[DFT-r2SCAN] molybdenite (molybdenum disulfide) (space group P6_3/mmc, hexagonal), nearest-neighbor O_S–Cl_S pair, 2H phase, experimental lattice parameters, 0 charge state, Cs symmetry: mean distance from O to 3 Mo neighbours (for the defect's O) = 2.047 Å, net spin moment = 1 μB